According to r2SCAN with half a core hole, an O atom (neighbours Ga at 1.89 Å (which has 4 O), Ga at 1.90 Å (4 O), In at 2.15 Å (5 O)) in low-density non-crystalline InGaZnO4 (mass density 4.75 g/cm³) (defect-free, quenched sample 2, 1 eV broadening, energy scale calibrated to ZnO's measured peak) (remark: not checked against measurements; a learned potential made the glass) has a peak cross-section of the O K-edge absorption (1st of 3 peaks) of 0.95 Mb, a peak cross-section of the O K-edge absorption (2nd of 3 peaks) of 1.09 Mb and a peak cross-section of the O K-edge absorption (3rd of 3 peaks) of 0.95 Mb.